Within DFT (r2SCAN), Pt6CuZn10 (P-31m) is found to have a field gradient Vzz (Pt) of -12.9 ×10²¹ V/m² and a field gradient's asymmetry (Pt) of 0.07. Au-197 Mossbauer data on Ba3Pd3Au (C2/m) was studied in DFT (r2SCAN), where its quadrupole splitting (Au) equals 3.32 mm/s, its field gradient Vzz (Au) equals 31.2 ×10²¹ V/m² and its field gradient's asymmetry (Au) equals 0.13.